Crystal, Space group, System, Functional, Remark, Result
reaction Ru(PhEt)(chd)* → Ru(cyclo[C(CHCH3)CHCHCHCHCH])(chd)* + H* on Ru(0001), -, "PhEt: ethylbenzene, chd: 1,3-cyclohexadiene", harmonic transition-state theory on r2SCAN+rVV10//rev-vdW-DF2, the same calculation in rev-vdW-DF2 missed its lab check on barriers, "log10(k1/s⁻¹), forward step, T = 200 °C 11.3; log10(k1/s⁻¹), forward step, T = 300 °C 11.7; log10(k1/s⁻¹), forward step, T = 400 °C 11.9; 300 °C reverse rate constant per site at unit coverages, log10(k/s⁻¹) -14.8; log10 γ at 300 °C, γ = reaction probability per gas-surface collision 0.0"
amorphous In-Ga-Zn oxide (In:Ga:Zn = 1:2:1), -, "Ga atom (bonded to 4 O; 2.47 Å from the defect) at interstitial H (charge -1; as a hydroxyl; nearest metals Zn at 2.3 Å, Zn at 2.4 Å, Ga at 2.5 Å, In at 2.7 Å and In at 3.0 Å)", r²SCAN, "not checked against measurements; a learned potential made the glass; metals trap two of the electrons, and in HSE06 such forms are almost never as stable as charge +1; without the cell's charged background, about 0.2 eV higher per unit of positive charge; with the core hole its sign may differ", "initial-state Ga 1s core-level binding energy shift relative to the Ga average in the defect-free film -0.30 eV; ΔEB(Ga 1s, initial state) with respect to the same site in the defect-free cell 0.13 eV"
"a-HfO2 surface, F surface density 6.7 nm⁻²", -, "reaction HfCl2* + F* + SiCl4(g) → HfCl3* + SiFCl3(g) at a top Hf atom (originally bonded to 5 F and 1 O), in-plane supercell area: 1.19 nm2", rev-vdW-DF2//r2SCAN+rVV10, "not checked against measurements; a state may be metastable; one patch of a glass that a learned potential made; the surface is metastable, as it has a lower form", ΔE_rxn for the ligand-uptake step -0.22 eV
gas-phase dissociative ionization e⁻ + ZnCl2(NMe3) → ZnCl2⁺ + NMe3 + 2 e⁻, -, -, B2GP-PLYP-D3(BJ)//ωB97X-D3(BJ), not checked against measurements, thermochemical reaction threshold ΔE(0 K) 12.83 eV
gas-phase abstraction Ni(acac)2 + OH → Ni(CH3C(O)CHC(CH2)O)(acac) + H2O, -, acac: acetylacetonate, r2SCAN-D4//ωB97X-D3(BJ), the same calculation in ωB97M-V missed its lab check on transition metals' reaction enthalpies; a ground state's spin is unsure, enthalpy of reaction at 298 K -108.9 kJ mol⁻¹
short-circuited Mo(110)/Hf0.5Zr0.5O2(001)/Mo(110) capacitor with a polar Pca2_1 film, -, "8 cation planes thick, ordered alloy, bcc Mo strained to fit the film, abrupt single-domain model, polarization counted from cubic fluorite, polarized from bottom to top, with one O vacancy between cation planes 6 and 7 from the bottom, on a site that is threefold in the bulk, one per 79 Å², neutral cell", r2SCAN+rVV10, not checked against measurements, uncorrected vacancy formation energy referenced to O2 at 0 K 6.92 eV; number of electrons donated by the defect to the bottom electrode's own atoms (Bader analysis) 0.00; Bader electron transfer from the defect to the top electrode atoms 0.03
the gas-phase dissociative electron attachment e⁻ + Al(NH2) → Al + NH2⁻, -, -, r2SCAN-D4//ωB97X-D3(BJ), not checked against measurements, thermochemical reaction threshold ΔE(0 K) 3.64 eV
wurtzite AlN, P63mc, "Se on N's site, with the pure elements as reservoirs", HSE, not checked against measurements, "formation energy with the Fermi level at midgap 3.67 eV; energetically most favorable charge state, Fermi level halfway between VBM and CBM 1 e; charge-state +1 formation energy (EF at the VB maximum) 0.87 eV; charge-state 0 formation energy (EF at the VB maximum) 6.10 eV"
"loss of one H atom from adsorbed C2H4 to the surface, forming CH2CH* and H*, on Si-terminated MoSi2(112) in the tetragonal phase", -, -, RPBE//rev-vdW-DF2, not checked against measurements, reaction energy at infinite separation of the adsorbed species -0.01 eV
amorphous InGaZnO4 with a low mass density of 5.24 g cm⁻³, -, "O atom (bonded to 1 In and 2 Ga at 1.83 to 2.26 Å), no defects, quench #6", LAK on r2SCAN geometries, such values missed their lab check; a learned potential made the glass, C_Q(¹⁷O) 4.88 MHz
CH3C(CH3)O adsorbed on N/Ti-terminated TiN(100), -, -, RPBE//rev-vdW-DF2, the same calculation in rev-vdW-DF2 missed its lab check, "adsorption energy, with more negative values meaning stronger binding 0.02 eV; formation energy referenced to gas-phase CH4, H2O and H2 3.20 eV"
"freestanding (111)-oriented Hf0.5Zr0.5O2 thin film 5 cation layers thick, cut from the ferroelectric orthorhombic Pca2_1 phase", -, "polarization along c, alternating Hf and Zr planes, 1×2 supercell, 1 O²⁻ moved from the negative to the positive surface per 91 Å² cell", r2SCAN+rVV10, not checked against measurements, "surface energy (mean of both faces) 1.6 J/m²; energy above the bulk monoclinic (P21/c) polymorph 490.9 meV per cation; parent bulk phase energy with the monoclinic (P21/c) bulk set to zero 38.7 meV per cation; energy change ΔE on adding charges to the faces of the bare film, per pair (negative if exothermic) -0.750 eV; ΔE_vac (P+ surface minus P− surface) 0.26 eV; ΔIP vs. bare film (bulk VBM reference, mean of both surfaces) -0.11 eV"